Computed values

Task: estimate the r2SCAN+U result for ZnV3O7 in Pnma, orthorhombic.
Answer: spin-spiral wavelength λ 23 angstrom, angular deviation δθ from collinearity for the nearest twisted spin pair in the magnetic spiral 27 deg and spin-spiral rotation angle per unit length 156 ° per nm